DFT results

1. orthorhombic Ag2ZnSiS2Se2 [Fmm2]: r²SCAN volume 22.4 Å³ per atom
2. rhombohedral Be2CdZn2S5 [R3m], (11-20) in-plane biaxial strain of +2%: M06-SX computed band gap 3.11 eV
3. orthorhombic SiO2 [C2221]: GGA-PBEsol elastic Debye temperature 447.0 K [experiment: SiO2 (quartz): Debye temperature = 567 K (298 K, from elastic constants, from room-temperature elastic data)]
4. Na2CdGeTe2Se2 [C2]: HSE mean electron effective mass 0.18 electron masses
5. Cd4MgTe5 [R-3m]: rev-vdW-DF2 computed band gap 0.00 eV
6. tetragonal Zr3TaSi4Te4 [I4mm]: r²SCAN+rVV10 volume 22.2 Å³ per atom
7. orthorhombic ordered Zn2Ga0.5Al0.5 [Pmmm]: PET-OMat-S (machine-learned potential) shear modulus (Hill average) 13.38 GPa, Young's modulus (Hill average) 37.40 GPa, Poisson's ratio (Hill average) 0.397, longitudinal speed of sound in a polycrystal 3.572 km/s, transverse speed of sound in a polycrystal 1.475 km/s, elastic Debye temperature 196.7 K
8. monoclinic K4InI3Br2 [C2/m], +2% uniaxial strain parallel to [010]: r²SCAN longest distance from In to its first shell of neighbours 3.521 Å, mean transverse strain -0.212 %